DFT results

[HSE06 hybrid DFT] AuSc4N3 (P63/mmc): computed bandgap energy = 0.00 eV
[r²SCAN+U] MnAsO2 (P-1, No. 2): plasma frequency = 5.02 eV, rms electron group velocity at E_F = 6.48 ×10⁵ m/s, figure of merit ρ_0λ = 14.9 ×10⁻¹⁶ Ω m², ω_p,min = 1.95 eV, maximum plasma frequency = 6.14 eV, figure of merit ρλ along the optimal transport axis = 9.83 ×10⁻¹⁶ Ω m²
[r²SCAN+rVV10] Ba3Sn4Bi4 intermetallic (Immm, No. 71): reflectance at 450 nm = 53 %, reflectance at 550 nm = 54 %, reflectance at 633 nm = 53 %, reflectance at 650 nm = 52 %
[r²SCAN+U] sodium thallium plutonium iodide (NaTl2PuI6) (R3, No. 146): d_NN(Pu–I) = 3.11 Å, d_NN(Na–I) = 3.18 Å, d_NN(Tl–I) = 3.53 Å
[r2SCAN meta-GGA] Sr2MgPd4Ga3 intermetallic (P-4m2, No. 115): ΔE_f = -0.73 eV atom⁻¹
[r2SCAN meta-GGA] La2Y3Ir2 intermetallic (C2/m, No. 12): number of 5d electrons per iridium atom in filled states = 8.1, occupied Ir 5d band center relative to the Fermi level = -2.75 eV
[r2SCAN meta-GGA] Zr3Mo (P4/mmm): V/N = 20.9 Å³/atom
[r2SCAN meta-GGA] Sc4GeAs2Se (P2/m): number of 3d electrons per scandium atom in filled states = 1.8, occupied Sc 3d band center relative to the Fermi level = -2.50 eV, number of 4s electrons per germanium atom in filled states = 1.5, occupied Ge 4s band center relative to the Fermi level = -8.17 eV, number of 4p electrons per germanium atom in filled states = 3.4, occupied Ge 4p band center relative to the Fermi level = -1.63 eV
[r2SCAN meta-GGA] sodium magnesium hydride (Na2Mg3H8) (C2/m, No. 12): splitting of the top two valence bands = 0.16 eV
[r2SCAN meta-GGA] ε-NiIn (P6/mmm): modulus of rigidity = 58.5 GPa, elastic modulus (E) = 150 GPa, Poisson ratio (ν) = 0.29, calculated density = 8.46 g/cm3, bulk modulus of elasticity = 118 GPa, universal anisotropy = 0.19
[r2SCAN meta-GGA] BaLa3 intermetallic (P4/mmm, No. 123): interband ε_2 at 3 eV = 6.9, interband ε_2 at 5 eV = 2.4
[r2SCAN meta-GGA] TiNi6Cu intermetallic (P4/mmm, No. 123) (remark: metallic, and in good metals electrons carry most of the heat): Pugh's ratio B/G = 2.22, longitudinal wave velocity = 6.18 km s⁻¹, v_t = 3.28 km s⁻¹, average sound velocity = 3.66 km s⁻¹, Debye temperature θ_D = 489 K, minimal lattice thermal conductivity (k_min) = 1.4 W/m·K